Calculated properties

DFT-r2SCAN gives 1/3[-12-10](10-10) slip in SZn (P63mc) (between atomic planes 1.10 Å apart, between its closer planes) (remark: not checked against measurements) an unstable SFE with both in-plane and out-of-plane relaxation of 1083 mJ/m² and a fraction of the full slip at which the generalized stacking fault energy peaks, also relaxed laterally of 0.5. transition-state theory on optB88-vdW//r2SCAN+rVV10 (no better than guessing on published processes) gives the initial uptake of MoCl5 after the inhibitor butylphosphonic acid (100 Pa; a full layer wherever it stays) on bare (001) face of TiSi2 in the C54 structure versus a-SiO2 with an areal OH density of 4.1 nm⁻² (precursor at 10 Pa) (remark: r2SCAN+rVV10 missed its lab check on sticking probabilities; first steps on ideal surfaces, not a film's selectivity; one patch of a glass that a learned potential made; the slab has a lower form; this approach missed its lab check on selectivity; uptake on SiO2 is rough) a log₁₀ of the uptake selectivity ratio, TiSi2(001) over SiO2, at 250 °C of 2.4. HSE06 ΔSCF on r2SCAN+rVV10 geometries predicts that a Cl atom (in Cl3Ti; bonded to Ti, and to Hf of the surface; one of 2 alike) of the adsorbed product of the step O-H* + TiCl4 → O-TiCl3* + HCl on hydroxylated m-HfO2(-111) with terminal and bridging OH coverages of 2.3 and 2.3 nm⁻² (coverage 0.76 per nm²) (remark: not checked against measurements; the product may have lower forms) has a ΔBE(Cl 2p3/2) vs. Cl bonded to Ti in TiCl4(g) of -2.08 eV. PBEsol + Boltzmann transport predicts that Heusler AlCu2Zr (remark: the same calculation in r2SCAN missed its lab check) has a carrier mean free path of the electrons at 295 K, as the ρλ product over the electron-phonon resistivity of 6.95 nm and a current-weighted mean electron scattering length λ_mfp at 295 K of 7.08 nm.